DFT results

rhombohedral Na2MgSb4O12 in #148
functional: r2SCAN
energy of formation: -1.8 eV/atom

Mg2PtZn in Fm-3m
functional: r2SCAN
energy of formation: -0.5 eV/atom

tetragonal BaLa2PtO5 in #127
functional: r2SCAN
energy of formation: -2.9 eV/atom

tetragonal LaPdGe in #109
functional: PBEsol
energy of formation: -0.9 eV/atom

hexagonal BaZrMo2S6 in #174
functional: r2SCAN
energy of formation: -1.5 eV/atom

monoclinic Au3InBi in #9
functional: r2SCAN+rVV10
energy of formation: -0.1 eV/atom

trigonal AcAlN2 in #152
functional: r2SCAN+rVV10
energy of formation: -1.6 eV/atom

tetragonal Rh3Be2 in #123, no spin
functional: r2SCAN
energy of formation: -0.5 eV/atom

hexagonal Ba3AsN in #194
functional: r2SCAN+rVV10
energy of formation: -1.1 eV/atom

rhombohedral Na4BaO3 in #146
functional: r2SCAN
energy of formation: -1.7 eV/atom

rhombohedral Rh3TeS in #146
functional: r2SCAN
energy of formation: -0.3 eV/atom

rhombohedral SrCu in #166
functional: r2SCAN+rVV10
energy of formation: -0.1 eV/atom